- tetragonal Ba1 O1 Sb2 Sr3 (space group I4mm): SevenNet-l3i5 (machine-learned potential) shear modulus (VRH average) 16.14 GPa, E_VRH 41.81 GPa, elastic stiffness coefficient c11 57.63 GPa, elastic stiffness coefficient c12 25.94 GPa, elastic stiffness coefficient c13 21.64 GPa, elastic stiffness coefficient c33 52.89 GPa
- trigonal Al3 O2 Sc9 (space group P-3m1): MACE-MPA-0 (machine-learned potential) shear modulus (VRH average) 49.12 GPa, E_VRH 121.1 GPa, elastic stiffness coefficient c11 150.8 GPa, elastic stiffness coefficient c12 41.45 GPa, elastic stiffness coefficient c13 33.50 GPa, elastic stiffness coefficient c33 160.8 GPa
- rhombohedral Ca4 S3 (space group R-3m): PET-OMat-S (machine-learned potential) shear modulus (VRH average) 27.55 GPa, E_VRH 67.56 GPa, elastic stiffness coefficient c11 81.21 GPa, elastic stiffness coefficient c12 22.77 GPa, elastic stiffness coefficient c13 20.70 GPa, elastic stiffness coefficient c33 79.15 GPa
- rhombohedral Nb2 O11 W2 (space group R-3m): rVV10 shear modulus (VRH average) 24.51 GPa, E_VRH 63.70 GPa, elastic stiffness coefficient c11 144.7 GPa, elastic stiffness coefficient c12 73.67 GPa, elastic stiffness coefficient c13 31.53 GPa
- cubic Rh1 Sc2 Zn1 (space group Fm-3m): PET-MAD-S 1.6 (machine-learned potential) shear modulus (VRH average) 41.03 GPa, E_VRH 109.1 GPa, elastic stiffness coefficient c11 154.2 GPa, elastic stiffness coefficient c12 83.18 GPa, elastic stiffness coefficient c44 45.18 GPa, Poisson's ratio (Hill) 0.330
- orthorhombic In5 La1 Rh6 (space group Cmmm): MACE-MPA-0 (machine-learned potential) shear modulus (VRH average) 34.48 GPa, E_VRH 94.84 GPa, Poisson's ratio (Hill) 0.376, longitudinal sound speed in the polycrystalline material 4.103 km/s, S-wave velocity of the polycrystalline material 1.832 km/s, θD from elastic constants 235.1 K
- orthorhombic H1 N1 Sr1 (space group Cmcm): SevenNet-0 (machine-learned potential) (remark: doubtful: the cell is unstable against strain in DFT) shear modulus (VRH average) 17.20 GPa, E_VRH 45.16 GPa, Poisson's ratio (Hill) 0.313, longitudinal sound speed in the polycrystalline material 4.147 km/s, S-wave velocity of the polycrystalline material 2.165 km/s, θD from elastic constants 289.4 K
- orthorhombic Al1 Ga1 In3 Sb5 (space group Imm2): MACE-MPA-0+D3(BJ) (machine-learned potential) shear modulus (VRH average) 19.90 GPa, E_VRH 52.60 GPa, Poisson's ratio (Hill) 0.322, Vickers hardness (empirical model) 3.004 GPa, longitudinal sound speed in the polycrystalline material 3.740 km/s, S-wave velocity of the polycrystalline material 1.917 km/s